DFT results

| compound | symmetry | theory | N(E_F) [per eV per atom] |
|---|---|---|---|
| PdZn2Al6 | Immm, no. 71 | r2SCAN | 0.26 |